Calculated properties

Within r2SCAN on r2SCAN+rVV10 geometries, the adsorbed product of the step MeOH → OMe* + H* (MeOH dissociates at a bond to H) on clean (100)-oriented TiN surface (coverage 0.86 × 10¹⁴ cm⁻²) (remark: the program warned about the relaxation's electronic state; the product may have lower forms) is found to have a work function with the adsorbate of 3.35 eV.
Within r2SCAN meta-GGA, an O atom (bonded to 3 Zn; 3.47 Å from the defect) at interstitial H (charge +1; as a hydroxyl; nearest metals Zn at 2.4 Å, Zn at 2.5 Å, Zn at 2.6 Å, Zn at 2.8 Å and Zn at 2.8 Å) in amorphous Ga-Zn oxide (Ga:Zn = 1:5) (remark: not checked against measurements; a learned potential made the glass; without the cell's charged background, about 0.2 eV higher per unit of positive charge; with the core hole its sign may differ) is found to have an initial-state O 1s binding-energy shift (relative to its element's mean in the defect-free film) of -0.28 eV and an initial-state O 1s binding-energy shift (relative to the same atom without the defect) of 0.02 eV.
Within HISS, Ta on Al's site in alpha-Al2O3 (space group R-3c) (net spin 0 μB at charge +2 and 1 μB at charge +1) (remark: the carrier changes its orbital on the way; from an extrapolated curve; such barriers missed their lab check, and real ones can be far lower) is found to have a classical capture barrier from the configuration-coordinate curves (electron capture at charge +2) of 2.08 eV.
Within r2SCAN+rVV10, a parallel-plate capacitor of wurtzite-type Al0.67Sc0.33N(0001) with both Mo(110) plates grounded (8 cation planes thick, ordered alloy with zigzag chains of the rarer cation, bcc Mo strained to fit the film, single domain, with 1/3 O added for each outermost cation at its top interface, polarized away from the top interface) (remark: the same calculation in HSE06 missed its lab check; an interface reacted) is found to have an electron barrier (interface that the polarization points away from) of 1.40 eV, an electron barrier (interface that the polarization points toward) of 1.41 eV, a hole barrier (interface that the polarization points away from) of 1.91 eV and a hole barrier (interface that the polarization points toward) of 1.91 eV.
The point defect N_As in ordered In0.25Al0.75As (space group P-43m, No. 215) (ordered alloy) was studied in HSE06 hybrid DFT (remark: a charge may not be stable; a further charge may be stable), where its highest stable charge equals 0.00 e and its lowest stable charge equals -2 e.
An ordered monolayer of the phosphonic acid C6H7O3P (R-PO(OH)2 → RPO3H* + H*, R = phenyl, H* on a surface anion) on bare hexagonal La2O3(0001) (2.99 molecules per nm², 2 per cell) was studied in rev-vdW-DF2 (remark: not checked against measurements; protons moved, so the layer isn't quite the equation's product; includes a rearrangement of the surface), where its reaction energy per molecule (from the uncoated surface and the gas, negative if favourable) equals -3.85 eV and its reaction energy per area (from the uncoated surface and the gas, negative if favourable) equals -11.5 eV/nm².
Within rev-vdW-DF2//r2SCAN+rVV10, the reaction Hf* + 4 F* + 3 H(Me2amd)(g) → HfF(Me2amd)3(g) + 3 HF(g) (Me2amd = N,N'-dimethylacetamidinate) at the added Hf atom (originally bonded to 6 F) on HfF4(100) with one added HfF4 unit (1.52 nm² supercell) (remark: r2SCAN+rVV10 missed its lab check on which materials etch) is found to have an overall reaction energy per atom removed of 2.70 eV.
Within RPBE on r2SCAN geometries, vacancy-assisted Be migration in ZrB2 (space group P6/mmm, No. 191) (on the Zr sublattice, in a pair with one Zr vacancy) (remark: not checked against measurements; an upper bound; activation energies built on it missed their lab check) is found to have a migration barrier (within the (001) plane) of 4.29 eV and a top of the highest hop in which the guest moves (above the lowest guest-vacancy pair) of 0.56 eV.
ZnO:V (P63mc, [V] = 2.6×10²¹ cm⁻³, 6.25% of Zn sites) (neutral dopants arranged periodically, fixed undoped r2SCAN cell, without spin-orbit interaction) was studied in HSE06 on r2SCAN geometries (remark: not checked against measurements), where its Fermi level above the conduction band edge (undoped host with as many electrons in rigid bands) equals 1.760 eV and its density of states at the Fermi level (undoped host with as many electrons in rigid bands) equals 3.1e+21 per eV per cm³.
Ni3Si (space group Pm-3m, No. 221) (L1_2 phase, under uniaxial tensile stress along [110]) was studied in r2SCAN meta-GGA (remark: not checked against measurements; in r2SCAN an instability sets in before the peak), where its engineering tensile strain at the peak stress equals 9.3 %.
Within r2SCAN meta-GGA, a pair of carbon atoms substituting for nickel in off-center positions in NiSi (space group Pnma, No. 62) (MnP-type, 96-site cell, d(pair) = 3.23 Å, d(lattice sites) = 3.34 Å, 1 shared host NN, 4 Si + 1 Ni around each C) (remark: not checked against measurements; may include binding to the vacancy beside C; the interaction reaches far, so further shells and periodic images may matter) is found to have a binding energy (positive if they attract) of -0.024 eV.
Within ωB97X-D3(BJ), gaseous WO2(OH)2 is found to have a dipole moment of 3.01 D.